Calculated properties

At the DFT-r2SCAN level, interstitial O in monoclinic ZrO2 (net spin moment: 1 μB for charge +1, 0 μB for charge 0) (remark: one charge is never the lowest (negative U); from an extrapolated curve; such values missed their lab check) shows a relaxation energy (charge +1, from the geometry of charge 0) of 0.98 eV.
At the r2SCAN ΔSCF on r2SCAN+rVV10 geometries level, a Zr atom (in a molecule with no bond to the surface; bonded to 3 N and 5 C) of intact adsorbed ZrCp(NMe2)3 on β-Si3N4(0001) with 6.0 NH2 and 6.0 NH per nm² (coverage 0.67 per nm²) (remark: not checked against measurements; less sure for a transition metal in a compound) shows a core-level Zr 3d5/2 binding-energy shift (relative to Zr bonded to 3 N and 5 C in gaseous ZrCp(NMe2)3) of -0.56 eV, an initial-state part of the Zr 3d5/2 shift (relative to Zr bonded to 3 N and 5 C in gaseous ZrCp(NMe2)3) of 0.19 eV and a final-state (screening) part of the Zr 3d5/2 shift (relative to Zr bonded to 3 N and 5 C in gaseous ZrCp(NMe2)3) of -0.75 eV.